HISS run on tetragonal Hf5Ru3 (space group P4/mmm, no. 123) finished: density of states N(E) averaged over approximately EF ± 0.2 eV = 0.481 states/eV per atom, arithmetic mean of the Voigt and Reuss shear moduli = 106.7 GPa, polycrystalline Young's modulus (Hill) = 267.0 GPa, single-crystal elastic constant C11 = 377.8 GPa, single-crystal elastic constant C12 = 75.11 GPa, single-crystal elastic constant C13 = 100.8 GPa
DFT (r2SCAN) run on orthorhombic Hf4TiPt3 (space group Cmmm, no. 65), keeping the Ta4TiPt3 lattice finished: density of states N(E) averaged over approximately EF ± 0.2 eV = 0.826 states/eV per atom